Calculated properties

compound; space group; theory; volume [Å³ per atom]
cesium manganese copper arsenide (CsMn₃CuAs₃); #25; r²SCAN; 23